{"formula": "tetragonal ordered Cd0.5Zn0.5O", "sg": "No. 115", "case": "-1.5% strain applied along the [100] axis", "xc": "DFT (PBE)", "volume [Å³ per atom]": 14.4}
{"formula": "tetragonal Cd2HgSeTe2", "sg": "No. 119", "xc": "Stillinger-Weber (force field)", "remark": "without LO-TO splitting", "top optical phonon [cm⁻¹]": 239}
{"formula": "CsInSeTe", "sg": "Pmm2", "xc": "LAK", "calculated band gap [eV]": 0.31}
{"formula": "tetragonal ordered Ge0.1Si0.9", "sg": "No. 82", "xc": "GLLB-SC", "calculated smallest direct gap [eV]": 1.665}
{"formula": "HfTiO4", "sg": "P-4m2", "xc": "DFT (LDA)", "calculated smallest direct gap [eV]": 2.370}
{"formula": "cubic Sn4Ge3C", "sg": "No. 215", "xc": "DFT (PBEsol)", "volume [Å³ per atom]": 24.9}
{"formula": "Pt2Mo-type VNi2", "sg": "Immm", "case": "-1.5% biaxial strain in the (100) plane, other dimensions held", "xc": "MEAM (force field)", "remark": "doubtful: it relaxed to a cell whose proportions differ from the given one's by over 8%", "energy relative to the unstrained cell [meV/atom]": 9.292, "mean in-plane stress, positive in tension [GPa]": -8.496}
{"formula": "alpha-CsSnI3", "sg": "No. 221", "case": "+1.6% strain applied along the [001] axis", "xc": "hybrid DFT (HSE06)", "calculated smallest direct gap [eV]": 0.772}
{"formula": "trigonal RuIrCo", "sg": "No. 156", "case": "under uniaxial strain of +2% in the [11-20] direction, other dimensions fixed", "xc": "DFT (PBEsol)", "density of states within about 0.4 eV of the Fermi level [states/eV per atom]": 1.225, "largest spin moment on one atom [μB]": 1.405, "energy relative to the unstrained cell [meV/atom]": 9.435, "uniaxial stress, positive in tension [GPa]": 11.22}
{"formula": "In2PAs", "sg": "P-4m2", "xc": "DFT (PBEsol)", "volume [Å³ per atom]": 26.8}
{"formula": "La2Au4AgGa", "sg": "R-3m", "xc": "DFT (PBE)", "volume [Å³ per atom]": 22.8}
{"formula": "Ge3NbSe8", "sg": "Pm-3m", "case": "at 4.5 GPa", "xc": "DFT (PBEsol)", "volume [Å³ per atom]": 20.7}
{"formula": "orthorhombic Li4ZrS3O", "sg": "No. 36", "case": "constrained to the Li4GeS3O lattice", "xc": "DFT (PBE)", "calculated band gap [eV]": 2.54}
{"formula": "monoclinic Zr2TiCrN4", "sg": "No. 10", "xc": "DFT (PBEsol)", "net moment [μB per atom]": 0.00}
{"formula": "trigonal Al2YSc3O9", "sg": "No. 156", "xc": "DFT (r2SCAN)", "density [g/cm³]": 4.347, "mean distance to the nearest neighbour [Å]": 2.064, "lattice constant a [Å]": 3.300, "mean distance from the Al site to its 7 nearest neighbours [Å]": 2.135}
{"formula": "InSbTe3", "case": "2D slab", "xc": "MS2", "remark": "doubtful", "ionization potential [eV]": 5.33}
{"formula": "marcasite-type RuAs2", "sg": "Pnnm", "xc": "PET-MAD-S 1.6 (machine-learned potential)", "energy of formation [eV per atom]": -0.44}
{"formula": "tetragonal PbTiO3", "sg": "P4mm", "case": "+1.5% biaxial strain in the (001) plane", "xc": "DFT (PBEsol)", "lattice constant a [Å]": 3.933, "lattice constant c [Å]": 4.066, "density [g/cm³]": 8.001, "mean distance to the nearest neighbour [Å]": 2.012, "shortest distance from O to its first shell of neighbours [Å]": 1.785, "longest distance from O to its first shell of neighbours [Å]": 1.988, "measured": "unstrained PbTiO3 (P4mm): density 7.96 g/cm³; unstrained PbTiO3 (tetragonal perovskite, P4mm): a = 3.899, c = 4.153 Å (298 K)"}
{"formula": "orthorhombic ordered W0.6Mo0.4", "sg": "No. 69", "xc": "PET-OMAD-S (machine-learned potential)", "volume [Å³ per atom]": 15.6}
{"formula": "wurtzite AlSb", "case": "-0.75% strain applied along the [0001] axis", "xc": "RPBE+D3", "energy relative to the unstrained cell [meV/atom]": 0.619, "uniaxial stress, positive in tension [GPa]": -0.792}
{"formula": "trigonal Ag2Cu7Sn2Bi", "sg": "No. 156", "xc": "PW91", "calculated band gap [eV]": 0.00}
{"formula": "tetragonal KLaTi2O6", "sg": "No. 123", "xc": "DFT (LDA)", "volume [Å³ per atom]": 11.5}
{"formula": "orthorhombic TiZr2TaSi4", "sg": "No. 25", "xc": "MACE-MPA-0 (machine-learned potential)", "lowest optical phonon at the zone centre (negative if imaginary) [cm⁻¹]": 46.75}
{"formula": "trigonal ZnPb2WO5", "sg": "No. 156", "xc": "revTPSS", "density of states within about 0.2 eV of the Fermi level [states/eV per atom]": 0.480}